Calculations on S on N's site in wurtzite AlN in P63mc (charge 0, spin 1/2, about Cs symmetry, nucleus: Al with 4 N at 1.88 to 1.91 Å, 3.26 Å from the atom with the most spin) with HSE (remark: the isotropic part lacks core polarization) yield an aluminum-27 A-tensor principal value closest to zero of 45.3 MHz, an aluminum-27 A-tensor principal value ranked second by magnitude of 45.4 MHz and a principal ²⁷Al hyperfine coupling of largest magnitude of 49.6 MHz.

With HSE, we obtain for the Ga_Al–Y_Al pair in sapphire (aluminium oxide) (charge +1, spin 1/2, about C1 symmetry, nucleus: Al with 6 O at 1.84 to 1.98 Å, 1.87 Å from the atom with the most spin) (remark: the isotropic part lacks core polarization) an aluminum-27 A-tensor principal value closest to zero of -18.5 MHz, an aluminum-27 A-tensor principal value ranked second by magnitude of -20.9 MHz and a principal ²⁷Al hyperfine coupling of largest magnitude of -21.5 MHz.